DFT results

a-SiO2 with free OH at 1.4 per nm², ligand transfer O* + BBr3 → O-BBr2* + Br*, which hands Br to a top Si atom (originally bonded to 4 O), surface area of 1.45 nm² per cell; r2SCAN+rVV10 (remark: one patch of a glass that a learned potential made; the site is in a strained three-membered ring; the surface is metastable, as it has a lower form); bond length of the newly formed Br–Si bond in the product state: 2.25 Å; bond length of the newly formed B–O bond in the product state: 1.32 Å